{"formula": "tetragonal NaRhGeO4", "sg": "P4122", "xc": "r2SCAN", "net spin moment [μB/atom]": 0.00}
{"formula": "TiNb2", "sg": "Fmmm", "xc": "r2SCAN", "heat of formation [eV per atom]": 0.02}
{"formula": "MgZnS2", "sg": "P-4m2", "xc": "r2SCAN", "lattice thermal conductivity κ_a at 300 K from r2SCAN BTE calculations [W/(m·K)]": 18.90, "b-axis lattice thermal conductivity at 300 K from the Boltzmann transport equation with r2SCAN [W/(m·K)]": 18.90, "r2SCAN BTE lattice thermal conductivity along c at 300 K [W/(m·K)]": 15.03, "phonon mean-free-path at a normalised accumulated thermal conductivity of 0.5 at 300 K (Peierls–Boltzmann equation, r²SCAN) [nm]": 96.3, "r2SCAN-BTE orientationally averaged lattice thermal conductivity at 300 K in the isotopically pure limit [W/(m·K)]": 18.55, "four-phonon scattering fraction for heat-carrying modes at 300 K from the Boltzmann transport equation with r2SCAN [%]": 9.7}
{"formula": "monoclinic aluminum(III) oxide", "sg": "C2/m", "xc": "r2SCAN", "shear modulus [GPa]": 53, "Young modulus [GPa]": 145, "lab value": "Al2O3 (phase not stated): shear modulus = 148.2 GPa, Young's modulus = 400 GPa (bulk value)"}
{"formula": "orthorhombic Ba2BiSb2", "sg": "Immm", "xc": "r²SCAN+rVV10", "theoretical band gap E_g [eV]": 0.00}
{"formula": "rhombohedral Cu4Ti3O8", "sg": "R-3m", "xc": "r²SCAN+U", "net spin moment [μB/atom]": 0.00}
{"formula": "orthorhombic TbNiSi2", "sg": "Cmcm", "xc": "r2SCAN", "D_calc [g/cm3]": 7.03, "signed distance to the hull of all other phases (positive above) [meV/atom]": -31, "electronic DOS g(E_F) [per eV per atom]": 0.35}
{"formula": "orthorhombic Hf2TiPt3Zn3", "sg": "Cmcm", "xc": "Meep, on r²SCAN", "dense L/S contrast of the mask [%]": 94.1, "mask-induced best-focus difference between two pitches [nm]": 6.6}
{"formula": "GeSiTe3", "sg": "R3m", "xc": "r²SCAN+rVV10", "atomic volume [Å^3/atom]": 27.5}
{"formula": "orthorhombic CsGaP", "sg": "Immm", "xc": "r2SCAN", "net spin moment [μB/atom]": 0.00}
{"formula": "LiGa3Sb2S2", "sg": "P-4m2", "xc": "r2SCAN", "shear modulus [GPa]": 28, "Young modulus [GPa]": 70}
{"formula": "Ge2SeS", "sg": "P21/m", "xc": "r²SCAN with spin-orbit coupling", "signed inversion gap at the r2SCAN level (positive if normal, negative if inverted) [eV]": -0.27}
{"formula": "tetragonal HgAl2SiSb4", "sg": "I-42m", "case": "gap: own, wavelength: 365, period: 100, width: 30, height: 150", "xc": "r²SCAN, with independent particles", "refractive index n of the film at 365 nm": 3.63, "film extinction coefficient at 365 nm": 2.46}
{"formula": "monoclinic Cs2ZnSnTe4", "sg": "C2/c", "case": "temperature: 300", "xc": "r²SCAN+rVV10", "r2SCAN BTE lattice thermal conductivity along c at 300 K [W/(m·K)]": 0.20}
{"formula": "trigonal Li2Cd(CN2)2", "sg": "P-3m1", "case": "wavelength: 248, thickness: 2000, diameter: 50, bias: 3, gap: HSE06, bands: semilocal", "xc": "AMSET (on r²SCAN's bands)", "electron mobility in the photodiode [cm² V⁻¹ s⁻¹]": 19.8, "μ_p in the photodiode [cm² V⁻¹ s⁻¹]": 6.7}
{"formula": "monoclinic Ca2(O2)F2", "sg": "C2/m", "xc": "r²SCAN+rVV10", "D_calc [g/cm3]": 3.27, "signed distance to the hull of all other phases (positive above) [meV/atom]": 27, "cohesive energy per atom [eV per atom]": 5.21}
{"formula": "Ni6Fe3S8", "sg": "R3m", "xc": "r2SCAN", "remark": "the magnetic order is undecided", "site magnetic moment (max.) [Bohr magnetons]": 2.92, "saturation magnetization [T]": 0.05, "absolute spin polarisation at the Fermi level [%]": 37}
{"formula": "rhombohedral Sr7Y2O10", "sg": "R-3m", "xc": "HSE06", "theoretical band gap E_g [eV]": 4.82}
{"formula": "tetragonal ScZrNb4Cu3", "sg": "P4/nmm", "xc": "r2SCAN", "D_calc [g/cm3]": 7.68, "signed distance to the hull of all other phases (positive above) [meV/atom]": 20, "cohesive energy per atom [eV per atom]": 5.32, "electronic DOS g(E_F) [per eV per atom]": 0.88}
{"formula": "tetragonal LaMnTe4", "sg": "P4/nmm", "xc": "r²SCAN+rVV10", "D_calc [g/cm3]": 6.01, "signed distance to the hull of all other phases (positive above) [meV/atom]": 11, "cohesive energy per atom [eV per atom]": 3.97, "electronic DOS g(E_F) [per eV per atom]": 0.12}
{"formula": "monoclinic LiSc(CN2)2", "sg": "C2/m", "xc": "HSE06", "theoretical band gap E_g [eV]": 3.72}
{"formula": "rhombohedral AgTe3", "sg": "R-3m", "xc": "r²SCAN+rVV10", "plasma frequency along the a axis [eV]": 6.16, "plasma frequency ω_p along b [eV]": 6.16, "plasma energy along the c direction [eV]": 7.68, "intraband plasma frequency maximised over crystal directions [eV]": 7.68}
{"formula": "hexagonal ErWB4", "sg": "P6/mmm", "case": "(10-13) slab", "xc": "r2SCAN", "vacuum work function [eV]": 3.35}
{"formula": "cubic LiTiAu6", "sg": "Fm-3m", "xc": "r2SCAN", "atomic volume [Å^3/atom]": 17.0}
{"formula": "orthorhombic TeSeO4", "sg": "Pmc21", "xc": "HSE06, on the structure from r²SCAN+rVV10, of the electrons alone, at long wavelengths", "HSE06 birefringence": 0.167, "HSE06 refractive index": 2.062}
{"formula": "CuAu-ordered Ga2SbAs", "sg": "P-4m2", "xc": "G0W0@r²SCAN, with spin-orbit coupling where it matters, at 300 K", "m*_DOS (holes, G0W0) [m0]": 0.23}
{"formula": "rhombohedral LaFe6Pt2InSb24", "sg": "R-3", "xc": "r2SCAN", "B_0 [GPa]": 95}
{"formula": "rhombohedral GaSiS", "sg": "R-3m", "xc": "r²SCAN+D4", "B_0 [GPa]": 42}
{"formula": "BiGe3O8", "sg": "Immm", "xc": "r2SCAN", "current spin polarization P (majority minus minority) [%]": 0.00, "smallest principal value of the plasma frequency tensor [eV]": 1.09, "intraband plasma frequency maximised over crystal directions [eV]": 3.59, "bulk resistivity times mean free path, ρ_0λ [10⁻¹⁶ Ω m²]": 32.9, "resistivity times electron mean free path along the axis where the product is smallest [10⁻¹⁶ Ω m²]": 15.9, "highest ρλ among the transport axes [10⁻¹⁶ Ω m²]": 147.3}
{"formula": "diboron trioxide-II", "xc": "HSE06", "net spin moment [μB/atom]": 0.00}
{"formula": "LiGaSn2N4", "sg": "I-42m", "xc": "HSE06", "atomic volume [Å^3/atom]": 13.1}
{"formula": "orthorhombic MnScGaS4", "sg": "Pnma", "xc": "r2SCAN", "TD-DFT optical penetration depth δ_p at λ = 30.4 nm [nm]": 28.7, "TD-DFT optical penetration depth δ_p at λ = 58.4 nm [nm]": 18.0, "R(30.4 nm) from TDDFT [%]": 0.34, "R(58.4 nm) from TDDFT [%]": 8.6}